Simulation summary

Q: What does PBEsol+DMFT give for MgLu2Ni9 in R3m, rhombohedral?
A: The theoretical VBM–CBM gap is 0.00 eV.

Q: What does mBEEF give for the (100) surface plane of Au4AgSn in C2/m, monoclinic (9.6 Å thin film) (remark: doubtful: it includes the strain energy of another functional's geometry)?
A: The surface energy is 0.56 J/m2.

Task: estimate the r²SCAN result for the (001) surface plane of Nb5Ru6Pd in Immm, orthorhombic (12.7 Å thin film).
Answer: surface energy 2.61 J/m2

Q: What does r2SCAN+D3(BJ)-ATM give for the (010) surface plane of Ba6NO3F2 in C2/m, monoclinic (5.9 Å thin film)?
A: The near-Fermi-level density of states (DOS, window half-width ≈ 0.2 eV) is 0.340 states/eV per atom.

Task: estimate the r2SCAN+D3(BJ)-ATM result for a gallium dopant on an indium site in Mg2Ag2In in P4/mbm, tetragonal (site fraction 1/6).
Answer: substitution energy E_sub 0.39 eV

Task: estimate the r²SCAN result for a neutral Ga vacancy (5-fold site) in La2Rh4ZnGa3 in P-4m2 (30-atom cell).
Answer: near-Fermi-level density of states (DOS, window half-width ≈ 0.4 eV) 0.452 states/eV per atom

Q: What does r2SCAN+SOC give for the (101) surface plane of Ag2HgBr4 in I-42m, tetragonal (16.1 Å thin film)?
A: The ionisation energy is 6.71 eV.

Q: What does HSE give for the (11-20) surface plane of AgCu4Al3 in P3m1, trigonal (6.8 Å thin film)?
A: The theoretical VBM–CBM gap is 0.00 eV.

Task: estimate the HSE result for a vanadium dopant on a zirconium site (13-fold site) in Zr3AgZn2 in P4/mmm, tetragonal (site fraction 1/12) (remark: doubtful).
Answer: net μ_spin per cell 0.913 μ_B

Task: estimate the MS0 result for the (001) surface plane of Ba2VO4 in I4/mmm, tetragonal (19.9 Å thin film).
Answer: highest spin magnetic moment among all atomic sites 0.982 μ_B

Q: What does BEEF-vdW give for the (001) surface plane of HfW2TiO8 in Immm, orthorhombic (6.9 Å thin film)?
A: The near-Fermi-level density of states (DOS, window half-width ≈ 0.2 eV) is 0.369 states/eV per atom.

Task: estimate the HSE result for a barium dopant on a rubidium site in RbTe in Pbam, orthorhombic (site fraction 1/16) (remark: doubtful: the cells may be in different spin or electronic states, so their differences needn't come from the stated change).
Answer: theoretical largest eigenvalue gap in the neighborhood of the Fermi level 1.281 eV

Task: estimate the r²SCAN result for the (100) surface plane of Ag2AuVS4 in I-42m, tetragonal (8.3 Å thin film).
Answer: ionisation energy 5.89 eV

Q: What does r²SCAN give for the (001) surface plane of ScAu4 in I4/m, tetragonal (4.0 Å thin film)?
A: The average nearest-neighbor distance is 2.787 angstrom, the film thickness (nucleus to nucleus) is 2.078 angstrom and the separation of the closest pair of atoms is 2.787 angstrom.

Q: What does LDA give for the (100) surface of YRh2Ga2 in P4/nmm (8.4 Å film)?
A: The work function φ is 4.01 eV.

Q: What does HSE give for a silicon dopant on a gallium site (next to 4 N) in Ga2NP in R3m, rhombohedral (site fraction 1/16) (remark: doubtful: it includes the strain energy of another functional's geometry)?
A: The substitution energy E_sub is 0.21 eV.